We ran r2SCAN+rVV10 on tricarbonyl(1,3-cyclohexadiene)ruthenium adsorbed on bare W(110) (coverage 0.88 per nm², intact) (remark: partly dissociated, with a bond stretched by over 18%) and found that its largest change in carbon-hydrogen bond length on adsorption is 0.087 angstrom.